| Formula | Space group | Theory | Result |
|---|---|---|---|
| DyPdGa | #62 | r²SCAN | formation energy -0.96 eV per atom |
| ZnGaPS | #25 | r2SCAN+rVV10 | volume 19.9 Å³ per atom |